{"formula": "thermal ALD of Ni2Si on Ni-terminated δ-Ni2Si(100) (axes b < a < c) from Ni(CH2CHCH2)Cp, then SiH3CH3", "case": "doses: 10 Pa for 2 s then 100 Pa for 10 s, with 5 s purges", "xc": "a mean-field microkinetic model on optB88-vdW//rev-vdW-DF2 (worse than guessing on published processes)", "remark": "this model missed its lab check; growth from the precursor alone may be false; the precursor already loosens a ligand as it lands; the model has no sink for the precursor's carbon, so any that stays limits growth; saturation is unsure, as dense layers rebuild the surface; no growth of Ni2Si, with solid C favoured; that may be false, as this functional puts deposition too far uphill; not yet steady", "net Ni deposition per ALD cycle at 100 °C [atoms/nm²]": 0.00, "net Si deposition per ALD cycle at 100 °C [atoms/nm²]": 0.0094}
{"formula": "Ni(acac)2/purge/SiH3N(CH3)2/purge thermal ALD cycle for NiSi on NiSi(111) (Ni/Si termination)", "case": "doses: 10 Pa for 2 s then 100 Pa for 10 s, with 5 s purges, acac: acetylacetonate", "xc": "a mean-field microkinetic model on RPBE//rev-vdW-DF2 (worse than guessing on published processes)", "remark": "this model missed its lab check; growth from the precursor alone may be false; the model has no sink for the precursor's carbon, so any that stays limits growth; saturation is unsure, as dense layers rebuild the surface; no growth of NiSi, with solid SiC favoured; that may be false, as this functional puts deposition too far uphill; not yet steady", "net Ni deposition per ALD cycle at 100 °C [atoms/nm²]": 0.00, "net Si deposition per ALD cycle at 100 °C [atoms/nm²]": 0.00}
{"formula": "thermal ALD of NiSi2 on Si-terminated NiSi2(111) from Ni(Me-amd)2, then SiHCl3, then H2", "case": "doses: 10 Pa for 2 s then 100 Pa for 10 s then 100 Pa for 10 s, with 5 s purges, Me-amd: N,N'-dimethylacetamidinate", "xc": "a mean-field microkinetic model on rev-vdW-DF2 (worse than guessing on published processes)", "remark": "this model missed its lab check; growth from the precursor alone may be false; the precursor already loosens a ligand as it lands; the model has no sink for the precursor's carbon, so any that stays limits growth; saturation is unsure, as dense layers rebuild the surface; no growth of NiSi2, with solid C favoured; that may be false, as this functional puts deposition too far uphill; not yet steady", "net Ni deposition per ALD cycle at 200 °C [atoms/nm²]": 0.0083, "net Si deposition per ALD cycle at 200 °C [atoms/nm²]": 0.00}